Calculated properties

crystal; symmetry; case; functional; remark; static dielectric constant
hexagonal AlBNP; P-6m2, no. 187; -; PBE+D3(BJ); doubtful; 16.0
LuSiGeNbO8; I-4m2; at 8 GPa; r²SCAN; -; 14.3
cubic Na3OI; Pm-3m, no. 221; -; PBE; -; 8.3
monoclinic GaAlB2N4; Pm, no. 6; -; PBE; -; 10.9